Calculations on a Ga-for-Si substitution (site 2 of 3) in monoclinic ordered Sn₀.₂Si₀.₃Ge₀.₅ [Cm, No. 8] (1 in 9) with LDA yield a calculated energy gap between occupied and unoccupied states of 0.000 eV.

With PBEsol, we obtain for a neutral Ge-on-Si antisite defect (site 1 of 2) in rhombohedral ordered Sn₀.₂₅Si₀.₂₅Ge₀.₅ [R3m, No. 160] (32-atom cell) a density of states N(E) averaged over approximately E_F ± 0.4 eV of 0.071 states/eV per atom.

Calculations on the (010) surface of Ga3P2As [Imm2] (17.5 Å film) with HSE06@PBE yield an electron affinity χ of 4.0 eV.

Calculations on the (112̄0) hexagonal CoAg surface [P6̄m2, No. 187] (5.3 Å film) with r2SCAN yield a work function of 4.2 eV.